Calculated properties

compound	space group	system	method	result
C3NbTi2	Pnma	(010) surface	the study of adsorption in HSE06 (starting from r2SCAN's structures)	DFT-HSE06 adsorption energy of atomic hydrogen -0.20 eV
Al3BaCu2	Cmcm	(110) surface	the study of adsorption in HSE06 (starting from r2SCAN+rVV10's structures)	DFT-HSE06 adsorption energy of atomic hydrogen -0.483 eV
BeO2Zn	Pna2_1	(010) surface, slab: large	the study of adsorption in HSE06 (starting from r2SCAN's structures)	DFT-HSE06 adsorption energy of atomic hydrogen 1.09 eV
GaNbRh2	I4/mmm	(112) surface	the study of adsorption in HSE06 (starting from r2SCAN's structures)	DFT-HSE06 adsorption energy of atomic hydrogen -0.66 eV; DFT-HSE06 adsorption energy of atomic sulfur -1.892 eV; hydrogen adsorption energy minus sulfur adsorption energy with the HSE06 hybrid functional 1.23 eV
Be2Rh2Zn	I4/mmm	(110) surface	the study of adsorption in HSE06 (starting from r2SCAN's structures)	DFT-HSE06 adsorption energy of atomic hydrogen -0.43 eV; CO adsorption energy (HSE06) -1.759 eV; difference in adsorption energy (H minus CO) at the HSE06 level 1.33 eV
Ca2CeO4	Pbam	(010) surface	the study of adsorption in HSE06 (starting from r2SCAN's structures)	DFT-HSE06 adsorption energy of atomic hydrogen -0.22 eV
ZrMoGe	Pnma	(210) surface	the study of adsorption in HSE06 (starting from r2SCAN's structures)	DFT-HSE06 adsorption energy of atomic hydrogen -1.18 eV; OH adsorption energy (HSE06) -1.565 eV; difference in adsorption energy (H minus OH) at the HSE06 level 0.39 eV
wurtzstannite Cu2GeS4Zn	-	(010) surface	the study of adsorption in HSE06 (starting from r2SCAN's structures)	DFT-HSE06 adsorption energy of atomic hydrogen 1.17 eV